DFT results

HSE06 run on beta-Si3N4 [P63/m], Al on Si's site next to a vacancy of N, charge -1, spin 1/2, on the N site with 3 Si at a mean 1.73 Å, about Cs symmetry, nucleus: Si with 3 N at 1.75 to 1.76 Å, 3.02 Å from the atom with the most spin (remark: the isotropic part lacks core polarization) finished: principal ²⁹Si hyperfine value (smallest in size) = -537 MHz, principal ²⁹Si hyperfine value (middle in size) = -542 MHz, principal ²⁹Si hyperfine value (largest in size) = -633 MHz
HSE06 run on zinc-blende SiGe, Si self-interstitial, an ordered alloy, charge -1, spin 1/2, about C1 symmetry, nucleus: Si with 4 Ge at 2.40 to 2.41 Å, 2.96 Å from the atom with the most spin, mean of 2 alike (remark: the state is in doubt; probably depends on the cell's size; the isotropic part lacks core polarization) finished: principal ²⁹Si hyperfine value (smallest in size) = -95.2 MHz, principal ²⁹Si hyperfine value (middle in size) = -96.5 MHz, principal ²⁹Si hyperfine value (largest in size) = -103 MHz